Computed values

Calculations on rhombohedral ordered Ge₀.₂Si₀.₈ in R3m, rhombohedral with GFN1-xTB (tight binding) yield a volume per atom of 22.4 Å3/atom.
With PBEsol, we obtain for K2N2O3S3 in Pm a volume per atom of 20.3 Å3/atom.